When an O atom (neighbours Ga at 1.87 Å (which has 5 O), Zn at 1.92 Å (5 O), Ga at 1.93 Å (5 O)) in InGaZnO₄ in a low-density amorphous state at 5.53 g/cm³ (defect-free quenched configuration #2, spectral broadening 1 eV, measured ZnO peak used as the energy calibration standard) is calculated with r2SCAN with half a core hole (remark: such values missed their lab check; a learned potential made the glass), the O K-edge absorption onset at a cross section of 0.25 Mb is 532.44 eV, the O K-edge absorption centroid position in the 528–548 eV window is 539.17 eV, the O K-edge NEXAFS peak position (1st of 3) is 534.7 eV, the position of the 2nd of 3 oxygen K-edge absorption peaks is 539.2 eV and the O K-edge XANES peak position (peak 3 of 3) is 545.3 eV.